Calculated properties

| Compound | Space group | Case | Theory | Remark | Result |
|---|---|---|---|---|---|
| MgCdZn2Se2S2 | C2 | -0.75% biaxial strain in the (001) plane | HSE06 | - | atomic volume 23.4 Å³/atom |
| tetragonal Al6GaBN8 | P-4m2, no. 115 | - | TM | - | me* 0.40 m0 |
| cubic Ta2Ca2O7 | Fd-3m, no. 227 | at 2.5 GPa | GAM | without LO-TO splitting | top zone-centre optical mode 869 cm-1 |
| rhombohedral Zn4HgTe5 | R3m, no. 160 | - | Stillinger-Weber (force field) | - | incompressibility 50 GPa |
| hexagonal Mo2TiSiC2 | P6_3/mmc, no. 194 | - | PET-OMAD-S (machine-learned potential) | - | formation energy per atom -0.53 eV atom⁻¹ |
| tetragonal Ag4Si | I-42m, no. 121 | - | HSE06 | without LO-TO splitting | top zone-centre optical mode 322 cm-1 |
| tetragonal Al6RhNi3Nb2 | I4mm, no. 107 | at 5 GPa | PBEsol | - | D(E) averaged from about 0.4 eV below to about 0.4 eV above EF 0.468 states/eV per atom |
| kotulskite (PdTe) | P63/mmc | -0.75% uniaxial strain along [0001] | HISS | without LO-TO splitting | top zone-centre optical mode 190 cm-1 |